First-principles data

With PBEsol, we obtain for the (100) PSiTa surface (space group P4/nmm, #129) (d_slab = 6.8 Å) a DOS near EF (about ±0.2 eV) of 0.481 states/eV per atom.

Calculations on an ultrathin sheet of Se4Tl4Zr (space group C2/m, #12) (2L) with HSE06 yield an electron affinity (EA) of 3.11 eV.